First-principles data

Q: What does MACE-MPA-0 (machine-learned potential) give for Sn2Si3C2Ge3 (I-4m2) (remark: doubtful: it relaxed to a cell whose proportions differ from the given one's by over 8%)?
A: The E_form is 0.3 eV atom⁻¹.

Q: What does hybrid DFT (HSE06) give for ZrTa3Ga2 (Fmm2) (remark: doubtful: it includes the strain energy of another functional's geometry)?
A: The E_form is -0.4 eV atom⁻¹.

Task: estimate the rVV10 result for an isolated sheet of tin sesquiselenide (P-3m1) (layer count 1).
Answer: E_form -0.3 eV atom⁻¹

Q: What does DFT (PBEsol) give for Cs2NbClI5 (I4mm)?
A: The E_form is -1.3 eV atom⁻¹.

Task: estimate the hybrid DFT (HSE06) result for La2RhAs2 (P6_3/mmc) (remark: doubtful: it includes the strain energy of another functional's geometry).
Answer: E_form -1.5 eV atom⁻¹

Q: What does MACE-MPA-0 (machine-learned potential) give for K2MgSnS4 (I-42m)?
A: The E_form is -1.0 eV atom⁻¹.

Q: What does r2SCAN+D3(BJ) give for Ti2Pt2S6TeSe (P1)?
A: The E_form is -0.9 eV atom⁻¹.

Task: estimate the HSE06+D3(BJ) result for Ga4TeSe2S (Pm) (remark: doubtful: it includes the strain energy of another functional's geometry).
Answer: E_form -0.6 eV atom⁻¹

Q: What does DFT (LDA) give for an isolated sheet of Y2CI2 (R-3m) (layer count 1) (remark: doubtful: it includes the strain energy of another functional's geometry)?
A: The E_form is -1.3 eV atom⁻¹.

Task: estimate the DFT (PBEsol) result for Ir2Rh3Co5 (P3m1).
Answer: E_form 0.1 eV atom⁻¹

Task: estimate the SevenNet-0 (machine-learned potential) result for CaYPd4Al2 (P-6m2).
Answer: E_form -0.9 eV atom⁻¹

Q: What does r2SCAN+SOC give for Ti6InGaSe (F-43m)?
A: The E_form is -0.4 eV atom⁻¹.

Q: What does hybrid DFT (HSE06) give for AcOH (F-43m)?
A: The E_form is -2.3 eV atom⁻¹.

Task: estimate the hybrid DFT (HSE06) result for Ti3S (Cmcm) (remark: doubtful: it includes the strain energy of another functional's geometry).
Answer: E_form -0.9 eV atom⁻¹

Task: estimate the DFT (r2SCAN) result for LaCoNiGa5 (Imm2).
Answer: E_form -0.5 eV atom⁻¹

Task: estimate the hybrid DFT (HSE06) result for MgBeSi2As3P (P1).
Answer: E_form -0.3 eV atom⁻¹

Task: estimate the DFT (LDA) result for CdHg3Zn6S10 (Pm) (remark: doubtful: it includes the strain energy of another functional's geometry).
Answer: E_form -0.7 eV atom⁻¹

Q: What does GAM give for Sc3PtZn3Si2 (P-62m) (remark: doubtful: it includes the strain energy of another functional's geometry)?
A: The E_form is -0.5 eV atom⁻¹.

Task: estimate the DFT (PBEsol) result for Y4InSeS2 (I-4m2).
Answer: E_form -1.6 eV atom⁻¹

Q: What does PET-OMat-S (machine-learned potential) give for WCoPt (Imm2)?
A: The E_form is -0.2 eV atom⁻¹.

Q: What does PET-OMat-S (machine-learned potential) give for Pd8AuZn2 (C2/m)?
A: The E_form is -0.3 eV atom⁻¹.

Task: estimate the DFT (PBEsol) result for La2Lu4IrTe2 (Amm2).
Answer: E_form -0.7 eV atom⁻¹

Task: estimate the MACE-MPA-0 (machine-learned potential) result for Ta2NbW2Mo (I4mm).
Answer: E_form -0.1 eV atom⁻¹

Q: What does DFT (r2SCAN) give for Pt4Ni3Pd3Cu2 (I4/mmm) (remark: doubtful)?
A: The E_form is 0.0 eV atom⁻¹.

Task: estimate the vdW-DF-cx result for Y3NiIn5 (P-62m) (remark: doubtful: it includes the strain energy of another functional's geometry).
Answer: E_form -0.5 eV atom⁻¹

Q: What does PET-OMAD-S (machine-learned potential) give for Sc2SiSe (Cmcm)?
A: The E_form is -1.3 eV atom⁻¹.

Task: estimate the hybrid DFT (HSE06) result for Cd3ZnSe3Te (Cm).
Answer: E_form -0.7 eV atom⁻¹

Task: estimate the DFT (LDA) result for CaAuZn3 (Cmcm) (remark: doubtful: it includes the strain energy of another functional's geometry).
Answer: E_form -0.3 eV atom⁻¹

Task: estimate the PET-OMat-S (machine-learned potential) result for Ti7PtAg4 (C2/m).
Answer: E_form -0.1 eV atom⁻¹

Task: estimate the DFT (PBEsol) result for Hf3Si2 (P4/mbm).
Answer: E_form -0.9 eV atom⁻¹

Task: estimate the DFT (PBEsol) result for molybdenum digermanide (P6_222).
Answer: E_form -0.2 eV atom⁻¹

Q: What does MACE-MPA-0 (machine-learned potential) give for CoNiV4Se8 (P-1)?
A: The E_form is -0.6 eV atom⁻¹.